| Formula | Symmetry | System | Theory | Remark | Ni-rich activation energy for diffusion via equilibrium vacancies [eV] | Al-rich activation energy for diffusion via equilibrium vacancies [eV] |
|---|---|---|---|---|---|---|
| Ni2Al3 | P-3m1, No. 164 | gallium diffusion by exchange with a vacancy, Ni sublattice, paired with V_Ni, rich limits at the elemental references or the onset of spontaneous vacancy formation, other compounds not considered | r2SCAN | this method missed its lab check; the whole cell distorts, so it may depend on the cell's size; an upper bound; diffusion in real samples may be far faster | 4.87 | 3.28 |